Simulation summary

BaPbZr2O6 (space group Pmm2, #25) (+1.5% [001] uniaxial strain) was studied in rVV10, where its conduction-band effective mass equals 1.22 mₑ.

Within PBE+D3(BJ), AlB5N6 (space group R32) (+2% biaxial strain in the (0001) plane, other dimensions held) is found to have a conduction-band effective mass of 1.02 mₑ.

Within PBEsol, Cu4InGa3O8 (space group P-3m1, #164) (+1.5% shear, axes [11-20] and [0001]) is found to have a conduction-band effective mass of 0.54 mₑ.

Within PBE, Y3CdAlS7 (space group P63, #173) ((0001) in-plane biaxial strain of -0.75%) is found to have a conduction-band effective mass of 0.56 mₑ.